{"formula": "Sr3SiO", "sg": "Imma", "xc": "LDA", "formation energy [eV per atom]": -1.52}
{"formula": "W3TiS5Te3", "sg": "P3m1", "xc": "r2SCAN+D3(BJ)", "formation energy [eV per atom]": -0.72}